Task: estimate the r²SCAN on r²SCAN+rVV10 geometries result for a Cl atom (bonded to Si of the surface) of reacted SnCl4 (split into Cl3Sn (on Si) and Cl (on Si)) on Si(100)-(2×1), with one H on each dimer atom (coverage 0.85 per nm²) (remark: other products may be lower).
Answer: ground-state partial charge on Cl from Bader analysis -0.75 e, Bader charge of Cl with the core hole (hole charge included) -0.02 e and core-hole-induced increase in the adsorbate's Bader electron count (overestimates CT) 0.19

Task: estimate the r²SCAN on r²SCAN+rVV10 geometries result for a Cl atom (in Cl2In; bonded to In, and to Ir of the surface) of reacted InCl3 (split into Cl2In (on Ir) and Cl (on Ir)) on clean (111) surface of iridium (coverage = 0.98/nm2) (remark: other products may be lower).
Answer: ground-state partial charge on Cl from Bader analysis -0.49 e, Bader charge of Cl with the core hole (hole charge included) 0.01 e and core-hole-induced increase in the adsorbate's Bader electron count (overestimates CT) 0.64

Q: What does r²SCAN on r²SCAN+rVV10 geometries give for a Cl atom (in AlClHO; bonded to Al; accepting an H bond from O) of the adsorbed product of the step O-AlCl2* + H2O → O-AlCl(OH)* + HCl (earlier: AlCl3 monomer binds at O-H and loses Cl as HCl) on hydroxylated α-Al2O3(0001), with 15.3 bridging OH per nm² (coverage 0.73 per nm²) (remark: the product may have lower forms)?
A: The ground-state partial charge on Cl from Bader analysis is -0.83 e, the Bader charge of Cl with the core hole (hole charge included) is 0.00 e and the core-hole-induced increase in the adsorbate's Bader electron count (overestimates CT) is 0.14.

Task: estimate the r²SCAN on r²SCAN+rVV10 geometries result for a Cl atom (bonded to Si) of intact adsorbed SiCl4 on bare NiSi(010), in the setting Pnma, whose b is the shortest axis (coverage 0.89 per nm²) (remark: the thin slab distorts; the surface is metastable, as it has a lower form; at best metastable, as a reacted form is lower).
Answer: ground-state partial charge on Cl from Bader analysis -0.72 e

Task: estimate the r²SCAN on r²SCAN+rVV10 geometries result for a Cl atom (bonded to Hf) of intact adsorbed HfCl4 on bare m-HfO$_2$($\bar{1}$11) surface (coverage = 0.76/nm2) (remark: partly dissociated, with a bond stretched by over 18%).
Answer: ground-state partial charge on Cl from Bader analysis -0.61 e, Bader charge of Cl with the core hole (hole charge included) 0.11 e and core-hole-induced increase in the adsorbate's Bader electron count (overestimates CT) 0.25

Q: What does r²SCAN on r²SCAN+rVV10 geometries give for a Cl atom (in Cl3OW; bonded to W, and to Ru of the surface) of reacted WOCl4 (split into Cl3OW (on Ru) and Cl (on Ru)) on clean (0001) surface of ruthenium (coverage = 0.99/nm2) (remark: other products may be lower)?
A: The ground-state partial charge on Cl from Bader analysis is -0.48 e, the Bader charge of Cl with the core hole (hole charge included) is -0.01 e and the core-hole-induced increase in the adsorbate's Bader electron count (overestimates CT) is 0.73.

Q: What does r²SCAN on r²SCAN+rVV10 geometries give for a Cl atom (bonded to Ta; Cl-Ta 2.30 Å) of intact adsorbed TaCl5 on half-monolayer (2×1) phase of O in triply coordinated sites on Mo(110) (coverage = 0.89/nm2) (remark: at best metastable, as a reacted form is lower)?
A: The ground-state partial charge on Cl from Bader analysis is -0.51 e.

Q: What does r²SCAN on r²SCAN+rVV10 geometries give for a Cl atom (in Cl3Hf; bonded to Hf; one of 3 alike) of the adsorbed product of the step N-H* + HfCl4 → N-HfCl3* + HCl on SiO$_2$(101) (α-cristobalite, 4.9 NH$_2$ nm⁻²) (coverage = 0.61/nm2) (remark: one of several forms of this termination; the surface is metastable, as it has a lower form; the product may have lower forms)?
A: The ground-state partial charge on Cl from Bader analysis is -0.67 e, the Bader charge of Cl with the core hole (hole charge included) is 0.07 e, the core-hole-induced increase in the adsorbate's Bader electron count (overestimates CT) is 0.19 and the peak-to-peak variation of the initial-state chlorine 2p3/2 shift among like atoms is 0.23 eV.